Calculated properties

The (10-10) surface plane of hexagonal RuZn2Si (#194) (film thickness 3.4 Å) was studied in PET-OMat-S (machine-learned potential), where its surface energy equals 1.5 J/m².
Within HSE06, the (10-10) surface plane of trigonal Fr2ThI6 (#164) (film thickness 21.8 Å) is found to have an ionization potential of 6.2 eV.
Within r2SCAN, the (10-10) surface plane of hexagonal CoGa2Al6 (#189) (film thickness 5.9 Å) is found to have a mean distance to the nearest neighbour of 2.502 Å, a distance between the film's outermost nuclei of 4.223 Å and a shortest distance between two atoms of 2.409 Å.
Within SevenNet-0+D3(BJ) (machine-learned potential), a sheet of monoclinic Sn3S2Se4 (#12) (1 monolayer) is found to have a cleavage energy of 0.3 J/m².
Within HSE06, neutral indium on the aluminum site in hexagonal InGaAlN3 (#186) (48-atom cell, chemical potentials of the pure elements) (remark: doubtful: it includes the strain energy of another functional's geometry) is found to have a defect formation energy of 3.0 eV.
The (100) surface of Cs2MnF2Cl4 (I4/mmm) (13.8 Å film) was studied in r2SCAN, where its electron affinity equals 5.7 eV.
Within MACE-MPA-0 (machine-learned potential), a neutral gallium monovacancy in orthorhombic PdCuGaO4 (#74) (28-atom cell, chemical potentials of the pure elements) is found to have a defect formation energy of 5.0 eV.
monoclinic Sc2Ga4AlInO12 (#5) was studied in r2SCAN, where its volume equals 11 Å³ per atom.
A hafnium-on-scandium substitution in rock-salt ScN (3.7% Hf doping) was studied in r2SCAN, where its lattice constant a equals 4.508 Å, its mean distance from the doped site to its 6 nearest neighbours equals 2.214 Å and its change in volume per atom equals -0.099 %.
Within BEEF-vdW, Sb substituting for Te in Cu2ZnSiS2Te2 (C2) (1 in 8) (remark: doubtful: it includes the strain energy of another functional's geometry) is found to have a substitution energy of 0.9 eV.
Within r2SCAN+SOC, the (1 0 0) surface plane of orthorhombic PtTe5 (#65) (film thickness 6.2 Å) is found to have a density of states within about 0.2 eV of the Fermi level of 0.580 states/eV per atom.
The (11-20) surface of MgScAu2 (P63/mmc) (11.3 Å film) was studied in HSE06, where its density of states within about 0.2 eV of the Fermi level equals 0.544 states/eV per atom.